CH3CNHCH2* on Ir(111) | rev-vdW-DF2 | minimum adsorbate–surface C–Ir distance: 1.98 angstrom | length of the longest C-N bond within the adsorbed species: 1.46 angstrom | carbon–carbon bond length in the adsorbate: 1.50 angstrom
adsorbed CH2NC on Al/Ir-terminated IrAl(110) | rev-vdW-DF2 | minimum adsorbate–surface C–Ir distance: 1.92 angstrom | minimum adsorbate–surface C–Al distance: 2.54 angstrom | length of the longest C-N bond within the adsorbed species: 1.46 angstrom | d_C–H of the adsorbed species: 1.10 angstrom